WC run on tungsten gallium phosphide (WGaP) (C2), (001) in-plane biaxial strain of +4.5%, no out-of-plane cell relaxation finished: average DOS within approximately ±0.2 eV of the Fermi level = 0.329 states/eV per atom
PBEsol run on ZrTi2Pt (Ama2) finished: average DOS within approximately ±0.2 eV of the Fermi level = 1.242 states/eV per atom
r2SCAN+rVV10 run on Mg2GeSiO6 (Cc), under uniaxial strain of -1.2% in the [001] direction finished: calculated bandgap = 4.15 eV
MACE-MPA-0 (machine-learned potential) run on Cu-Rh-Co-Ni compound Cu2RhCo4Ni (P4/mmm) finished: lowest zone-center optical phonon frequency (negative if imaginary) = 116.0 cm⁻¹